Calculated properties

compound	symmetry	method	remark	formation energy [eV atom⁻¹]	experimental value
Hf2Ir3CuSi4	P-4m2	LAK	doubtful: it includes the strain energy of another functional's geometry	-0.75	-
Hf3SnS7Se	P3m1	rev-vdW-DF2	-	-1.38	-
TaSTe	F-43m, cubic	r2SCAN meta-GGA	-	-0.77	-
Ca2ScAgS4	P2/m, monoclinic	WC	doubtful: it includes the strain energy of another functional's geometry	-1.76	-
Mn5Co6Zn	Cmmm, orthorhombic	r2SCAN meta-GGA	doubtful: it includes the strain energy of another functional's geometry	-0.08	-
Ca2MgPd4Ga3	P-4m2, tetragonal	DFT (PBEsol)	-	-0.72	-
SnI3Br	Pmn2_1, orthorhombic	PET-MAD-S 1.6+D3(BJ) (machine-learned potential)	-	-0.77	-
ZrCrSb	Pnma	PET-OMat-S (machine-learned potential)	-	-0.26	-
Ti3Si	Cmcm, orthorhombic	DFT (PBEsol)	-	-0.53	-
In3Al5PAs7	R3m, rhombohedral	DFT (PBEsol)	-	-0.33	-
LaCoC2	P4/nmm, tetragonal	MACE-MPA-0 (machine-learned potential)	-	-0.10	-
LuScO3	R3c, rhombohedral	r2SCAN meta-GGA	-	-3.83	-
alpha-Zn2V2O7	C2/c	DFT (PBEsol)	doubtful: it includes the strain energy of another functional's geometry	-2.15	-
Cu2ZrTe3	P2_1/m, monoclinic	HSE06+D3(BJ)	doubtful: it includes the strain energy of another functional's geometry	-0.56	-
ScAuAl	P-62m, hexagonal	HSE06 hybrid DFT	-	-0.84	-
La2Pt3Hg3	Amm2	DFT-LDA	-	-0.67	-
InB3N4	Amm2, orthorhombic	PET-OMat-S (machine-learned potential)	-	-0.38	-
Sc2NiAlO6	R3, rhombohedral	r2SCAN+rVV10	doubtful: it includes the strain energy of another functional's geometry	-3.02	-
GeSb2Se2Te2	R-3m	TPSS	doubtful: it includes the strain energy of another functional's geometry	0.01	-
BaIn2B2O7	Cmcm	HSE06 hybrid DFT	-	-2.29	-
MnIn12	Im-3, cubic	DFT (PBEsol)	-	0.06	-
NaScS2	P6_3/mmc, hexagonal	SevenNet-l3i5 (machine-learned potential)	-	-1.74	-
Lu6CN2	C2/m, monoclinic	r2SCAN meta-GGA	-	-1.05	-
CrS	P6_3/mmc, hexagonal	SevenNet-0 (machine-learned potential)	not the ground state	-0.54	CrS (phase not stated): formation enthalpy = -37.2 kcal/mol (298 K)
YbHg2P2	P-3m1, trigonal	DFT (PBEsol)	doubtful	-0.40	-
B2 NpSe	-	MACE-MPA-0 (machine-learned potential)	-	-0.91	-
Ti2WMoS8	Pmm2, orthorhombic	r2SCAN+rVV10	-	-1.20	-
Nb2WRe5	Imm2	r2SCAN meta-GGA	-	-0.03	-
SnGe2Si5	Pmm2, orthorhombic	r2SCAN meta-GGA	-	0.08	-
Zn6STeSe4	C2/m, monoclinic	DFT (PBEsol)	-	-0.37	-
AgAl3Bi2Se2	P-4m2, tetragonal	PBEsol+D3(BJ)	doubtful: it includes the strain energy of another functional's geometry	-0.06	-
ZrTi3B2	P-1, triclinic	PET-OMat-S (machine-learned potential)	-	-0.50	-